DFT results

We ran the Wannier-Mott model (on r²SCAN's masses and permittivity) on LaSbSiO6 (P312) and found that its excitonic binding energy E_B from the Mott–Wannier model is 0.722 eV and its a_exc (Wannier-Mott) is 2.8 Å. We ran the Wannier-Mott model (on r²SCAN's masses and permittivity) on Th2N2Se (P-3m1) and found that its excitonic binding energy E_B from the Mott–Wannier model is 0.074 eV and its a_exc (Wannier-Mott) is 13.2 Å.